DFT results

compound  space group  system  method  result
Si2CGe  Cm  (010) surface, 3.4 Å film  DFT-PBE  electron affinity 4.02 eV
TiSiN2O  Cc, No. 9  -  LAK  calculated band gap 3.01 eV
MoSi2-type TaNi2  -  (001) face, film 15.6 angstroms in thickness  DFT-PBEsol  work function 5.16 eV
Si  -  (110) face, hydrogen-terminated film, 9.6 Å thick  rSCAN  surface energy relative to the bulk and H2 molecules 0.116 J/m²